Computed values

Calculations on Mg3VO4 (space group Cmmm) with r2SCAN+U yield a conduction-band effective mass of 0.38 mₑ. With r2SCAN, we obtain for MnThSe3 (space group Cmcm) a conduction-band effective mass of 1.10 mₑ. Calculations on Cs2SnSe2S (space group C2/m) with r2SCAN+rVV10 yield a conduction-band effective mass of 0.52 mₑ. With r2SCAN+U, we obtain for CuCoCrF6 (space group P-31c) a conduction-band effective mass of 6.70 mₑ. Calculations on BiTeI (bismuth tellurium iodide) (space group P63mc) with r2SCAN+rVV10 yield a conduction-band effective mass of 0.39 mₑ. With r2SCAN, we obtain for KBa3IrO6 (space group R-3c) a conduction-band effective mass of 17.00 mₑ. Calculations on Ra3SrSe4 (space group Cmmm) with r2SCAN+rVV10 yield a conduction-band effective mass of 0.46 mₑ. Calculations on Rb2LiRhF6 (space group Fm-3m) with r2SCAN yield a conduction-band effective mass of 3.40 mₑ. Calculations on 3R-zirconium(II) chloride with r2SCAN+rVV10 yield a conduction-band effective mass of 0.86 mₑ. With r2SCAN+rVV10, we obtain for Cs3NdHo2Se6 (space group C2/m) a conduction-band effective mass of 0.47 mₑ. With r2SCAN, we obtain for Na2YRhO4 (space group P2/m) a conduction-band effective mass of 1.10 mₑ. Calculations on Cd2ZnTe2Se (space group Cmc21) with r2SCAN+rVV10 yield a conduction-band effective mass of 0.11 mₑ. Calculations on CaZnSi3O8 (space group P-1) with r2SCAN yield a conduction-band effective mass of 0.50 mₑ. With r2SCAN+rVV10, we obtain for K3La2NdTe6 (space group C2/m) a conduction-band effective mass of 0.55 mₑ. Calculations on Rb2CuNiCl6 (space group I4/mmm) with r2SCAN+U yield a conduction-band effective mass of 3.40 mₑ. With HSE06, we obtain for Ti5S8 (space group C2/m) a conduction-band effective mass of 0.98 mₑ.